rev-vdW-DF2 predicts that a (100) slab of beta-WP2 (4.7 Å film) (remark: doubtful) has a density of states N(E) averaged over approximately E_F ± 0.2 eV of 0.627 states/eV per atom.
r2SCAN gives a film with its surfaces parallel to the (100) planes of Ni2InSn2 (about 9 Å thick ({100} on the underlying tetragonal axes), with Bi for the outermost Sn) (remark: doubtful) a density of states N(E) averaged over approximately E_F ± 0.2 eV of 0.491 states/eV per atom.
v2-sregTM gives a (110) slab of TaIrSi (Pnma) (8.1 Å film) a density of states N(E) averaged over approximately E_F ± 0.2 eV of 0.608 states/eV per atom.
HSE12 predicts that a (110) slab of MgTiAu4 (P4/mmm) (9.6 Å film) has a density of states N(E) averaged over approximately E_F ± 0.2 eV of 0.374 states/eV per atom.